We ran RPBE on rescaled r2SCAN geometries on OsAl (Pm-3m) and found that its bulk N(EF) is 0.683 states/(eV atom).

When a shorted capacitor of tetragonal (P42/nmc) ZrO2 (100) between O-ended IrO2(100) electrodes (8 cation planes thick, clamped to the polar phase's lattice, pseudocubic indices, fourfold axis in the plane along the polar phase's long axis, rutile IrO2 strained to fit the film, single domain, at the narrower of its two interfaces) is calculated with r2SCAN+rVV10 (remark: not checked against measurements; the film reconstructed here), the surface density of contacts between the film's Zr and the electrode's Ir is 15.0 per nm², the length of the shortest contact between zirconium in the film and iridium in the electrode is 2.76 angstrom and the avg. contact length, film Zr to electrode Ir is 3.39 angstrom.

We ran LDA on r2SCAN+rVV10 geometries on a shorted capacitor of polar (Pca21) ZrO2 (001) between Ti-ended TiN(111) electrodes (8 cation planes thick, rock-salt TiN strained to fit the film, abrupt single-domain model, polarization counted from cubic fluorite, with 1/2 O removed and 1/2 N added for each outermost cation at its top interface) (remark: not checked against measurements) and found that its ΔE (Pup state minus P_down state) is -0.19 J/m^2.

We ran r2SCAN on HSE06 geometries on C on O's site next to Sr on Zr's site in monoclinic ZrO2 (P21/c) (charge -1, spin 1/2, on the O site with 3 Zr at a mean 2.09 Å, about C1 symmetry, nucleus: O with 3 Zr at 2.04 to 2.16 Å, 2.73 Å from the atom with the most spin) (remark: in a test radical the isotropic part was over 25% off the all-electron value) and found that its Fermi contact hyperfine coupling a_iso of ¹⁷O is -11.1 MHz and its axial component of the ¹⁷O hyperfine tensor, (A∥ − A_iso)/2 is -4.23 MHz.

We ran r²SCAN on a periodically ordered alloy containing 1 Zr_Cu per 16 Cu lattice sites in copper (Fm-3m) (Cu15Zr, no net charge, symmetry Fmmm, stretched along [110], other stresses zero) and found that its volume change at 7.5% tensile strain is 1.2 % and its volume change at 10% tensile strain is 0.7 %.

When the reaction OH* + H2O2 → OOH* + H2O (surface group's replacement) on a-InGaZnO4 slab with a surface OH concentration of 6.9 per nm² (computational cell spanning 1.16 nm^2) is calculated with r2SCAN+rVV10 (remark: one patch of a glass that a learned potential made; charges from the smooth valence density), the effective Bader charge at the TS geometry of the Ga atom taking part in the reaction is 1.92 e.

We ran PBEsol ΔSCF on r2SCAN+rVV10 geometries on a Zr atom (bonded to 3 N and 5 C, and to Al of the surface) of intact adsorbed ZrCp(NMe2)3 on bare Al(111) (coverage 0.91 per nm²) (remark: not checked against measurements; partly dissociated, with a bond stretched by over 18%; less sure for a transition metal in a compound) and found that its core-level Zr 3d5/2 binding-energy shift (relative to Zr bonded to 3 N and 5 C in gaseous ZrCp(NMe2)3, after adding the adsorbate-free surface's work function) is -0.57 eV.

When rhombohedral InGaZnO4 (R3m) with Y substituting for 11.1% of the Ga (1.4×10²¹ dopants per cm³) (host crystal with unmixed Ga and Zn layers at its undoped r2SCAN lattice constants, regularly spaced neutral dopants, without spin-orbit effects) is calculated with LAK on r2SCAN geometries (remark: not checked against measurements), the electron–dopant scattering potential (rms matrix element × cell volume) for states 0.73 Å⁻¹ apart and 1.51 eV from the band edge is 51 eV Å³.

We ran HISS + one-dimensional multiphonon theory with HSE06 coupling on Cu on Ti's site in tetragonal SrTiO3 (I4/mcm) (net spin 1 μB at charge +2 and 0 μB at charge +1) (remark: a lower electronic state was found; the carrier changes its orbital on the way; depends on the cell's size; may include a distortion of the host itself; from an extrapolated curve; other routes probably dominate; such values missed their lab check badly, and real capture can be far faster) and found that its direct nonradiative multiphonon hole capture cross section at T = 300 K, initial charge state +1 is 1.1e-17 cm².

When the etch step (*O)2Si(OH)2 + H2O(g) + H2O(g) → (*O)Si(OH)3 + *OH + H2O(g) (H2O breaking the Si-O back bond, with a second H2O as the proton's relay; once the site has reacted with 1 H2O) on NH2-terminated α-cristobalite SiO2(101) at 4.9 NH2 nm⁻² (lateral cell size: 1.63 nm²) is calculated with transition-state theory on rev-vdW-DF2//r2SCAN+rVV10 (remark: r2SCAN+rVV10 missed its lab check on barriers; a higher saddle may lie on the way; a lower path may exist; the products lie above the transition state; the surface is metastable, as it has a lower form), the common logarithm of the rate coefficient in s⁻¹ for crossing the barrier from the adsorbed state at 25 °C is -4.4, the common logarithm of the rate coefficient in s⁻¹ for crossing the barrier from the adsorbed state at 250 °C is 1.9 and the common logarithm of the rate coefficient in s⁻¹ for crossing the barrier from the adsorbed state at 600 °C is 5.1.

When Ar_i in hafnon (hafnium silicate) is calculated with DD-RSH-CAM (remark: the carriers may be the host's own; a lower state may be missing; this method missed its lab check), the minimum stable charge state is -2 e.

We ran RPBE//r2SCAN+rVV10 on the reaction Ga* + DME(g) → Ga(DME)* (DME = 1,2-dimethoxyethane) at a top Ga atom (originally bonded to 5 F) on GaF3(01-12) at its fivefold site (2.01 nm² cell) (remark: not checked against measurements) and found that its reaction energy for uptake of the ligand is 0.17 eV.